With r2SCAN, we obtain for Ti2TaC2 [C2/c] a cell volume per atom of 12.5 Å³/atom.